| Formula | Case | Functional | Remark | 0 K thermochemical threshold energy [eV] |
|---|---|---|---|---|
| the gas-phase dissociative ionization e⁻ + Ge(OMe)3 → Ge(OMe)2 + OCH3⁺ (rearranged) + 2 e⁻ | - | B2GP-PLYP-D3(BJ)//ωB97X-D3(BJ) | not checked against measurements | 8.70 |
| gas-phase ion-pair formation e⁻ + SiH3Et → SiH2Et⁺ + H⁻ + e⁻ | - | PBE0-D3(BJ)//ωB97X-D3(BJ) | not checked against measurements | 10.25 |
| gas-phase dissociative ionization e⁻ + ZrCl2(OiPr) → ZrCl2 + OiPr⁺ (rearranged) + 2 e⁻ | - | r2SCAN-D4//ωB97X-D3(BJ) | not checked against measurements | 10.88 |
| gas-phase dissociative ionization e⁻ + ZnMe(iBu) → ZnMe + iBu⁺ (rearranged) + 2 e⁻ | - | B2GP-PLYP-D3(BJ)//ωB97X-D3(BJ) | not checked against measurements | 9.40 |
| gas-phase ion-pair formation e⁻ + Si(OH)3(OMe) → Si(OH)3⁺ + OCH3⁻ + e⁻ | - | PBE0-D3(BJ)//ωB97X-D3(BJ) | not checked against measurements | 10.43 |
| dissociative electron attachment to gas-phase Si<sub>2</sub>HCl<sub>5</sub> yielding Si(SiCl<sub>3</sub>)Cl<sub>2</sub>⁻ + H | parent molecule: pentachlorodisilane | ωB97M-V//ωB97X-D3(BJ) | not checked against measurements | 0.52 |
| gas-phase ion-pair formation e⁻ + SiCl(NMe2)2 → SiCl(NMe2)⁺ + NMe2⁻ + e⁻ | - | ωB97M-V//ωB97X-D3(BJ) | not checked against measurements | 9.97 |
| gas-phase dissociative electron attachment e⁻ + ZrCl(OMe)3 → ZrCl(OMe)2⁻ + OCH3 | - | r2SCAN-D4//ωB97X-D3(BJ) | not checked against measurements | 4.25 |
| gas-phase dissociative ionization e⁻ + AlH3(py) → AlH3 + pyridine⁺ + 2 e⁻ | py: pyridine | PBE0-D3(BJ)//ωB97X-D3(BJ) | not checked against measurements | 10.23 |
| reaction PO<sub>2</sub>(g) + e⁻ → PO⁺(g) + O(g) + 2e⁻ | - | CCSD(T)//ωB97X-D3(BJ) | not checked against measurements | 13.46 |
| the gas-phase dissociative electron attachment e⁻ + SiF3(OiPr) → SiF3 + OiPr⁻ | - | PBE0-D3(BJ)//ωB97X-D3(BJ) | not checked against measurements | 3.56 |
| gas-phase dissociative ionization e⁻ + Ta(NMe2)5 → Ta(NMe2)4⁺ + NMe2 + 2 e⁻ | - | PBE0-D3(BJ)//ωB97X-D3(BJ) | not checked against measurements | 7.01 |
| the gas-phase dissociative ionization e⁻ + MoSF → MoS + F⁺ + 2 e⁻ | - | r2SCAN-D4//ωB97X-D3(BJ) | not checked against measurements | 23.19 |
| the gas-phase dissociative ionization e⁻ + Re(OH)3 → Re(OH)2 + OH⁺ + 2 e⁻ | - | ωB97M-V//ωB97X-D3(BJ) | not checked against measurements; includes a large, rough spin-orbit shift; a ground state's spin is unsure | 16.95 |
| gas-phase electron-impact dissociative ionization SbHCl + e⁻ → H⁺ + SbCl + 2e⁻ | - | ωB97M-V//ωB97X-D3(BJ) | not checked against measurements | 15.97 |
| e + WO(OH)<sub>2</sub> → OH + WO(OH)+ + 2e (dissociative ionization, gas phase) | - | B2GP-PLYP-D3(BJ)//ωB97X-D3(BJ) | not checked against measurements | 13.36 |
| dissociative electron attachment to gas-phase GeF<sub>2</sub>Br<sub>2</sub> yielding Br⁻ and GeF<sub>2</sub>Br | - | ωB97M-V//ωB97X-D3(BJ) | not checked against measurements | -0.06 |
| gas-phase electron-impact dissociative ionization GeHBr<sub>3</sub> + e⁻ → Br⁺ + GeHBr<sub>2</sub> + 2e⁻ | - | r2SCAN-D4//ωB97X-D3(BJ) | not checked against measurements | 15.04 |
| gas-phase ion-pair formation e⁻ + SiH3(NMe2) → SiH3⁻ + NMe2⁺ + e⁻ | - | ωB97M-V//ωB97X-D3(BJ) | not checked against measurements; a ground state's spin is unsure; the ion is taken intact, though it has a lower isomer | 11.21 |
| reaction CClI<sub>3</sub>(g) + e⁻ → CI<sub>3</sub>⁺(g) + Cl(g) + 2e⁻ | - | ωB97M-V//ωB97X-D3(BJ) | - | 10.38 |
| the gas-phase ion-pair formation e⁻ + NiPr2 → (CH3)2CHNC(CH3)2⁺ + H⁻ + e⁻ | parent molecule: diisopropylaminyl radical | B2GP-PLYP-D3(BJ)//ωB97X-D3(BJ) | not checked against measurements | 8.72 |
| gas-phase dissociative electron attachment e⁻ + InH(NMe2)2 → InH(NMe2) + NMe2⁻ | - | ωB97M-V//ωB97X-D3(BJ) | not checked against measurements | 2.04 |
| the gas-phase dissociative ionization e⁻ + MnO3Cl → MnO3⁺ (rearranged) + Cl + 2 e⁻ | - | ωB97M-V//ωB97X-D3(BJ) | not checked against measurements; unsure, as CCSD(T) disagrees; the double hybrid and the other functionals disagree; spin-contaminated | 12.28 |
| dissociative electron attachment to gas-phase Si<sub>2</sub>H<sub>3</sub> producing SiH<sub>2</sub>⁻ and SiH | parent molecule: disilenyl radical | PBE0-D3(BJ)//ωB97X-D3(BJ) | not checked against measurements | 1.44 |